BaSrMgZnN (Pmm2), 2/2 superlattice | PET-MAD-S 1.6 (machine-learned potential) | E_form: -0.40 eV/atom
TaTiW2 (Pmmm), 3 + 3 superlattice | r2SCAN | cell volume per atom: 16.4 Å^3/atom
MgCdZnHgSe4 (Pm), 2/2 superlattice | MN15 | calculated band gap: 2.61 eV
Mo2RhCo (Pmmn) | r2SCAN | DOS near EF (about ±0.4 eV): 0.907 states/eV per atom
1T-HfSe2 (P-3m1) | sX-LDA | calculated band gap: 0.65 eV [measured: band gap 1.13 eV (n-type)]
Ni3Pd3Sn2 (P21/m), 2/2 superlattice | PBEsol | DOS near EF (about ±0.4 eV): 0.687 states/eV per atom
CdHgMg4S2Te3Se (Cm), 2/2 superlattice | PBEsol | E_form: -0.80 eV/atom
VMoGe4 (Cmmm), 1/1 superlattice | optPBE-vdW | cell volume per atom: 15.4 Å^3/atom